According to r²SCAN, the Li-Cu-Be compound Li$_{3}$Cu$_{2}$Be (P$\bar{3}$m1) has an energy of formation of 0.05 eV per atom.
According to r2SCAN+rVV10, ZnSn2As3 (Imm2) has an energy of formation of -0.10 eV per atom.